First-principles data

DFT (PBEsol) predicts that trigonal titanium tantalum carbide TiTaC (space group P3m1) (remark: without LO-TO splitting) has a highest optical phonon frequency at Γ of 644 cm⁻¹.

DFT (PBEsol) predicts that a neutral In vacancy (4-fold site) in tetragonal Rb-In compound RbIn4 (space group I4/mmm) (in the indium-rich limit, using a cell of 25 atoms) has a formation energy E_f of 1.0 eV.

DFT (PBEsol) gives Pt3Au (space group P4/mmm) an atomic volume of 15 Å³/atom.

HSE06 hybrid DFT gives the (101) surface of Y2Rh2Au (space group P4/mbm) (10.1 Å film) (remark: doubtful: it includes the strain energy of another functional's geometry) a surface energy of 1.4 J m⁻².

PET-OMat-S (machine-learned potential) gives As substituting for Al in Ti3AlC2 (space group P63/mmc) (1 in 8) an energy of substitution of -0.8 eV.

r2SCAN meta-GGA gives a Cd atom occupying a Ga lattice site in tetragonal Ca-Cu-Ga compound Ca3Cu4Ga4 (space group I-42m) (substitution level 1/12) a DOS within ~0.4 eV of EF of 0.439 states/eV per atom.

r2SCAN meta-GGA gives a neutral C interstitial in Y6GaAs2Se3 (space group C2/m) (36-atom cell, from the pure elements) a formation energy E_f of 1.1 eV.

HSE06 hybrid DFT predicts that a neutral N vacancy (site 7 of 8) in YInAl6N8 (space group Pm) (32-atom cell, from the pure elements) (remark: doubtful: it includes the strain energy of another functional's geometry) has a formation energy E_f of 5.6 eV.

SevenNet-0 (machine-learned potential) predicts that orthorhombic KPO2F2 (space group Pnma) has an E_f of -2.5 eV per atom.

DFT-LDA gives the hexagonal manganese cobalt germanide MnCoGe (10-10) surface (space group P63/mmc) (d_slab = 3.5 Å) a DOS within ~0.2 eV of EF of 1.117 states/eV per atom, an electron spin polarization in an energy window around EF of -48.89 % and a maximum local spin moment of 2.901 μB.

r2SCAN meta-GGA predicts that a (100) surface slab of Ba-Ag compound Ba2Ag (~12 Å thick, outermost Ag replaced by Cu) has a DOS within ~0.2 eV of EF of 0.913 states/eV per atom.

DFT (PBEsol) gives RhAg2Au6 (space group Immm) an E_f of 0.0 eV per atom.

vdW-DF-cx+SOC predicts that tetragonal uranium iron silicide UFe2Si2 (space group I4/mmm) has a DOS within ~0.2 eV of EF of 1.067 states/eV per atom, a maximum local spin moment of 0.096 μB and a maximum absolute m_orb over all atomic sites of 0.073 μB.

optB86b-vdW gives orthorhombic Ru-In-Pb compound Ru2In3Pb (space group Fmmm) (remark: doubtful: it includes the strain energy of another functional's geometry) a mixing enthalpy with respect to P4/mmm RuIn2 and P4/mmm RuPb2 of 18.93 meV per atom.

r2SCAN meta-GGA predicts that a (10-11) film of MgAg3Ga3 (about 13 Å thick (on the ordered crystal's own axes), with Cu for the outermost Ag) has a computed bandgap of 0.0 eV.

r2SCAN meta-GGA predicts that tetragonal La-Rh-In compound La2Rh2In (space group P4/mbm) has a unit-cell edge length a of 7.699 Å and a unit-cell edge length c of 3.949 Å.